TaAg3 (P-6m2)
functional: r2SCAN meta-GGA
elastic Debye temperature θ_D: 230.7 K

hexagonal ScSb (scandium antimonide) (P63/mmc)
functional: r2SCAN meta-GGA
elastic Debye temperature θ_D: 317.9 K

orthorhombic PbPdS (Pca21), constrained to the PdSnS lattice
functional: DFT (PBEsol)
elastic Debye temperature θ_D: 250.5 K

orthorhombic ZrY3As4 (Cmmm)
functional: r2SCAN meta-GGA
elastic Debye temperature θ_D: 378.5 K

orthorhombic InZr4Li (Cmmm)
functional: DFT (PBEsol)
elastic Debye temperature θ_D: 250.7 K

tetragonal Ba2RbCsP2 (P-4m2)
functional: AM05
elastic Debye temperature θ_D: 130.9 K

CsRbBr2I4 (R-3m)
functional: DFT-LDA
elastic Debye temperature θ_D: 114.4 K

tetragonal NiRuSc2 (P4/mmm)
functional: DFT (PBEsol)
elastic Debye temperature θ_D: 415.5 K